Computed values

| crystal | symmetry | system | functional | result |
|---|---|---|---|---|
| BN | F-43m | recoil event initiated on the boron sublattice, bonded to 4 N, 184-atom cell at 0 K, kicked about 3° off [110], 38° from pointing at a bonded neighbour, on a line that passes 0.1 Å from the B atom 2.5 Å ahead | r2SCAN molecular dynamics | maximum kinetic energy of any atom other than the PKA at a recoil energy of 11.9 eV 1.6 eV; maximum kinetic energy of any atom other than the PKA at a recoil energy of 14.3 eV 1.8 eV; maximum kinetic energy of any atom other than the PKA at a recoil energy of 17.2 eV 1.8 eV; maximum kinetic energy of any atom other than the PKA at a recoil energy of 20.6 eV 3.6 eV; maximum kinetic energy of any atom other than the PKA at a recoil energy of 24.8 eV 2.6 eV; maximum kinetic energy of any atom other than the PKA at a recoil energy of 27.1 eV 2.9 eV |
| AlAs | F-43m | recoil event initiated on the aluminum sublattice, bonded to 4 As, 144-atom cell at 0 K, kicked along [0.34 0.92 -1], 49° from pointing at a bonded neighbour, on a line that passes 1.0 Å from the Al atom 3.9 Å ahead | r2SCAN molecular dynamics | maximum kinetic energy of any atom other than the PKA at a recoil energy of 6.91 eV 1.3 eV; maximum kinetic energy of any atom other than the PKA at a recoil energy of 8.29 eV 0.7 eV; maximum kinetic energy of any atom other than the PKA at a recoil energy of 9.09 eV 1.0 eV; maximum kinetic energy of any atom other than the PKA at a recoil energy of 9.95 eV 0.6 eV |
| Sb2Te3 | - | recoil event initiated on the tellurium sublattice, tetradymite structure, bonded to 6 Sb, 140-atom cell at 0 K, at r2SCAN+rVV10's lattice, kicked along [0.61 -1 0.39 -0.08], 37° from pointing at a bonded neighbour, on a line that passes 1.6 Å from the Te atom 4.0 Å ahead | r2SCAN molecular dynamics | maximum kinetic energy of any atom other than the PKA at a recoil energy of 20.6 eV 3.7 eV |
| WSe2 | - | recoiling W atom, 2H polytype, bonded to 6 Se, 150-atom cell at 0 K, at r2SCAN+rVV10's lattice, kicked about 3° off [0001], 48° from pointing at a bonded neighbour, on a line that passes 0.2 Å from the Se atom 4.9 Å ahead | r2SCAN molecular dynamics | maximum kinetic energy of any atom other than the PKA at a recoil energy of 6.91 eV 0.9 eV; maximum kinetic energy of any atom other than the PKA at a recoil energy of 11.9 eV 1.6 eV; maximum kinetic energy of any atom other than the PKA at a recoil energy of 14.3 eV 2.3 eV; maximum kinetic energy of any atom other than the PKA at a recoil energy of 15.7 eV 2.1 eV; maximum kinetic energy of any atom other than the PKA at a recoil energy of 17.2 eV 2.3 eV |
| WS2 | - | recoil event initiated on the tungsten sublattice, 2H polytype, bonded to 6 S, 150-atom cell at 0 K, at r2SCAN+rVV10's lattice, kicked about 3° off [-1010], 38° from pointing at a bonded neighbour, on a line that passes 1.5 Å from the S atom 1.9 Å ahead | r2SCAN molecular dynamics | maximum kinetic energy of any atom other than the PKA at a recoil energy of 6.91 eV 0.9 eV; maximum kinetic energy of any atom other than the PKA at a recoil energy of 11.9 eV 1.5 eV; maximum kinetic energy of any atom other than the PKA at a recoil energy of 17.2 eV 2.3 eV; maximum kinetic energy of any atom other than the PKA at a recoil energy of 24.8 eV 3.4 eV; maximum kinetic energy of any atom other than the PKA at a recoil energy of 29.7 eV 4.0 eV; maximum kinetic energy of any atom other than the PKA at a recoil energy of 35.7 eV 5.1 eV |
| Si2N2O | - | recoil event initiated on the oxygen sublattice, sinoite structure, axes c < b < a, bonded to 2 Si, 200-atom cell at 0 K, kicked about 3° off [100], 18° from pointing at a bonded neighbour, on a line that passes 0.5 Å from the Si atom 1.6 Å ahead | r2SCAN molecular dynamics | maximum kinetic energy of any atom other than the PKA at a recoil energy of 11.9 eV 5.9 eV; maximum kinetic energy of any atom other than the PKA at a recoil energy of 14.3 eV 7.1 eV; maximum kinetic energy of any atom other than the PKA at a recoil energy of 17.2 eV 8.9 eV; maximum kinetic energy of any atom other than the PKA at a recoil energy of 20.6 eV 10.7 eV; maximum kinetic energy of any atom other than the PKA at a recoil energy of 24.8 eV 13.1 eV; maximum kinetic energy of any atom other than the PKA at a recoil energy of 29.7 eV 15.7 eV |